Computed values

Crystal & Symmetry & Theory & Formation energy [eV atom⁻¹] & experiment \\
\hline
Na$_6$CrF$_{12}$ & P$\bar{1}$ & r2SCAN meta-GGA & -2.61 & - \\
BiSb2Te3 & P-3m1 & r²SCAN+D4 & -0.16 & - \\
Al$_2$(SeO$_4$)$_3$ (aluminum selenate) & R$\bar{3}$ & r2SCAN meta-GGA & -1.42 & Al2(SeO4)3 (phase not stated): formation enthalpy -2561.7 kJ/mol (single crystal, 298.15 K, solution calorimetry) \\
bismuth platinate pyrochlore & - & r²SCANh & -0.94 & - \\